Calculated properties

TaW2Mo13 intermetallic in P4/mmm, No. 123
functional: HSE06
calculated E_g: 0.00 eV

IrCo2Ni2Al5 intermetallic in R3m, No. 160
functional: PBEsol
volumetric mass density: 7.792 g/cm3
average nearest-neighbor distance ⟨d_NN⟩: 2.457 Å
lattice constant a: 4.077 Å
c lattice constant: 24.97 Å
⟨d⟩ from the Ir site to its 8 NNs: 2.528 Å

Ga2Al2B3N7 in Imm2, No. 44
functional: SevenNet-0 (machine-learned potential)
remark: without LO-TO splitting
top zone-centre optical mode: 1093 cm-1

titanium gallium carbide Ti2GaC in R3m, No. 160, under uniaxial strain of +1% in the [1-100] direction
functional: HISS+SOC
DOS within ~0.2 eV of E_F: 0.212 states/eV per atom
mean Fermi velocity ⟨v_F⟩: 6.279 10⁵ m/s

Ga2TeSe4 in I4/m, No. 87
functional: GLLB-SC
calculated E_g: 2.64 eV

zinc platinum fluoride ZnPtF6 in R-3, No. 148
functional: r2SCAN
heat of formation: -1.96 eV/atom

Bi2SbTe3 in P-3m1
functional: HSE03
calculated E_g: 0.00 eV

calcium iron platinum silicide CaFePtSi2 in I-4m2, No. 119
functional: r2SCAN
heat of formation: -0.65 eV/atom